DFT results

According to r2SCAN, WMo₃O₁₂ [P1] has a formation energy per atom of -2.1 eV/atom.